Calculated properties

With PET-OMat-S (machine-learned potential), we obtain for the (100) face of MoRuAl₄ in Cmmm (d_slab = 4.5 Å) an E_surf of 1.61 J m-2.